| Compound | Space group | Case | Method | Remark | Result |
|---|---|---|---|---|---|
| amorphous In-Ga-Zn oxide (In:Ga:Zn = 4:1:1) | - | O atom (bonded to 2 In and 1 Ga; 3.09 Å from the defect) at an O vacancy holding two H (charge +2; as one H on metal and a hydroxyl; the missing O was bonded to 2 In, 1 Ga and 1 Zn; nearest metals In at 1.6 Å, Ga at 2.4 Å, In at 2.5 Å, Zn at 2.8 Å and In at 3.7 Å) | LAK on r²SCAN geometries | such values missed their lab check; a learned potential made the glass | ¹⁷O NMR quadrupolar coupling parameter C_Q 4.74 MHz |
| α-cristobalite SiO2(101) with 2.4 OSiMe3 and 2.4 OH per nm² | - | F atom (in C5H2F6O2; bonded to C; one of 6 alike) of reacted hexafluoroacetylacetone (enol) (turned into C6H5F6O2 (with CH3 from the slab, on Si)), coverage 0.61 per nm² | r²SCAN+rVV10 | one of several forms of this termination; other products may be lower | bonded F–C distance 1.34 Å; z coordinate relative to the highest non-hydrogen atom of the slab without adsorbate 3.3 Å |
| gas-phase ion-pair formation e⁻ + CH2=CF → CF⁺ + CH2⁻ + e⁻ | - | parent molecule: 1-fluorovinyl radical | ωB97M-V//ωB97X-D3(BJ) | not checked against measurements | thermochemical reaction threshold ΔE(0 K) 13.77 eV |
| the reaction Ta(CH3)* + H* → Ta* + CH4* on N-terminated ε-TaN(10-11) | - | - | rev-vdW-DF2 | this method missed its lab check; the saddle is only one stage's, and another may be higher; DFT didn't follow the whole path | ETS − EIS, with the reactants adsorbed separately as the initial state 1.55 eV |
| Os2Al3-type Ru2Al3(110) under a thin melt-quenched Al2O3 layer | - | layer of 51 atoms per nm², mean of 2 samples, 155 Å² surface cell | DFT (r2SCAN) | a learned potential made the layer | avg. Al-Al bond length (added atom to substrate) 2.85 Å; mean interatomic distance of bonded Al–O pairs linking added atoms and substrate 1.92 Å; mean interatomic distance of bonded Ru–Al pairs linking added atoms and substrate 2.63 Å; mean interatomic distance of bonded Ru–O pairs linking added atoms and substrate 2.27 Å |
| perovskite SrTiO3 with 1 Zn for Ti and 2 La for Sr in 4 formula units | - | lowest arrangement found, stress-free, space group P1, pseudocubic axes a ≤ b ≤ c, single domain at 0 K and fixed strain | DFT (PBEsol) | the same calculation in r2SCAN+rVV10 missed its lab check; the cell is polar, so this may be a frozen ferroelectric's response; omits the quantum motion that keeps real SrTiO3 non-polar | a-axis large-signal dielectric constant κ for a ±1 MV/cm field swing 110; field-induced polarization along a at 1 MV/cm (stiffer sense) 8.34 μC/cm²; energy-storage density W at E = 1 MV/cm (E ∥ a, stiffer sense) 3.54 J/cm³; field-induced polarization along a at 1 MV/cm (softer sense) 11.04 μC/cm²; capacitive energy density at an a-axis electric field of 1 MV/cm with the softer polarity 4.65 J/cm³ |
| bare Mo(110) | - | reaction Hf(NMe2)4 → Hf(NMe2)3* + NMe2* (Hf(NMe2)4 = tetrakis(dimethylamido)hafnium) at a full inhibitor layer of butanal (bound by butanal → C4H7O* + ½ H2; 5.9 per nm²), less one molecule per cell,, 1.54 nm² cell, gas at 10 Pa | transition-state theory on optB88-vdW//r²SCAN+rVV10 | not checked against measurements; from a constrained structure, not a true saddle; with estimated vibrations | base-10 logarithm of the unimolecular rate constant from the adsorbed state in s⁻¹ at 250 °C -39.8 |
| NH2/NH-terminated a-Si3N4 (4.3 NH2 nm⁻², 4.3 NH nm⁻²) | - | etch step (*N)2(*NH)Si(NH2) + H2O(g) → (*N)(*NH)Si(NH2)(OH) + *NH (H2O breaking the Si-N back bond (to *N)), Si site, reactant r(Si-N) = 1.71, 1.71, 1.81, 1.85 Å, rupture of the 1.85 Å bond, A_cell = 1.16 nm² | transition-state theory on r²SCAN+rVV10 | this method missed its lab check on barriers; a higher saddle may lie on the way; its edge-sharing tetrahedra may be unusually reactive; one patch of a glass that a learned potential made; one site of one small amorphous model; the surface is metastable, as it has a lower form | decadic logarithm of the barrier-crossing frequency per vacant site in s⁻¹ from the gas at 1 Torr and 250 °C -6.4; decadic logarithm of the barrier-crossing frequency per vacant site in s⁻¹ from the gas at 1 Torr and 600 °C -3.3; decadic logarithm of the barrier-crossing rate constant in s⁻¹ from the adsorbed state at 25 °C -12.5; decadic logarithm of the barrier-crossing rate constant in s⁻¹ from the adsorbed state at 250 °C -2.1; decadic logarithm of the barrier-crossing rate constant in s⁻¹ from the adsorbed state at 600 °C 3.4 |
| isolated Ta atom on substrate-free 1T-SnS2 single layer with a cross-layer S vacancy pair on nearest-neighbour top and bottom sites | - | - | RPBE on r²SCAN+rVV10 geometries | the same calculation in r2SCAN+rVV10 missed its lab check; a lower state that displaces an atom of the sheet isn't counted | E_bind at the most favourable binding site, free-atom reference, positive when bound 6.85 eV; energy at the most stable site relative to an adatom on the pristine sheet -0.27 eV |
| hcp-Ti STGB (10-11)[1-210] with Cd solute | - | solute coverage of one atom per 0.78 nm² | DFT (PBEsol) | the same calculation in r2SCAN missed its lab check | segregation energy at the preferred site with respect to the substitutional position in bulk Ti (negative = exothermic) -0.10 eV |
| wurtzite GaN | - | W(i) defect, spin magnetic moments of 2 and 1 μB in charge states +2 and +1, respectively, metastable in charge state +1 | DFT (r2SCAN) | this method missed its lab check | (2+/+) double donor level above the valence band 2.26 eV; (2+/+) double donor level below the conduction band 0.10 eV |
| monoclinic HfO2 | P21/c | Ca on Hf's site, charge -2 | DFT (r2SCAN) | - | distance between Ca and its nearest O neighbour 2.20 Å; spring constant for stretching between calcium and the closest oxygen atom 5.3 eV/Å²; interatomic distance r_Ca–O (2nd nearest O) 2.20 Å; radial Ca–O force constant kr (2nd closest neighbouring O atom) 4.9 eV/Å²; interatomic distance r(Ca–O) to the 3rd closest O atom 2.26 Å; Ca–O stretching force constant for the 3rd nearest O atom 3.9 eV/Å² |
| reaction Ru(Me-amd)(CO)2* → Ru(CO)2* + Me-amd* on Al-terminated RuAl(100) | - | Me-amd: N,N'-dimethylacetamidinate | RPBE//rev-vdW-DF2 | this method puts whole depositions too far uphill | ΔE_rxn (species adsorbed separately) -1.46 eV |
| wurtzite BeO | - | Mo(Be) defect, under the most favourable growth conditions for the dopant, Δμ_Mo = 0 eV and Δμ_Be = -2.78 eV relative to the elemental phases | r²SCAN with HSE06 band edges | an unsure finite-size correction; not checked against measurements | formation energy E_f of the defect with charge +4 for a Fermi level at the top of the valence band -4.77 eV; formation energy E_f of the defect with charge +3 for a Fermi level at the top of the valence band -4.09 eV; formation energy E_f of the defect with charge +2 for a Fermi level at the top of the valence band -2.62 eV; formation energy E_f of the defect with charge -3 for a Fermi level at the top of the valence band 30.85 eV |
| bare (0001) face of ruthenium | - | HfCl4 adsorbed on a full inhibitor layer of butanoic acid (bound by nPrCOOH → C4H7O2* + ½ H2; 6.3 per nm²), A = 1.57 nm² per cell | r²SCAN+rVV10 | - | closest Hf···C contact, Hf of the molecule to C of an inhibitor 3.88 Å; vertical distance of the precursor's Hf above the undisturbed layer's highest heavy atom 3.5 Å; Bader net charge of the adsorbate 0.01 e |
| an O vacancy near the interface of amorphous SiO2 on amorphous InGaZnO4 | - | 4.3 Å into the amorphous InGaZnO4 from interface 2, at a site bonded to 4 Zn | DFT (r2SCAN) | one site in one model; a nearby site is lower; a lower state of another sort isn't counted; includes a wider rearrangement of the stack; not converged with the cell's size; a lower structure may be missing; the same calculation in HSE06 missed its lab check | spacing of the (q/q−1) and (q+1/q) charge transition levels, U_eff = ε(q/q−1) − ε(q+1/q), at q = +1 -1.80 eV |